Computed values

W on the Ti sublattice at the (131) twin in C54 TiSi2, 1.37 solute atoms per nm², with a the shortest axis and c the longest
functional: r²SCAN
remark: not checked against measurements; the solute's site lies off the boundary plane
segregation energy from the same sort of site in bulk TiSi2 (negative if bound) at the most stable site: 0.09 eV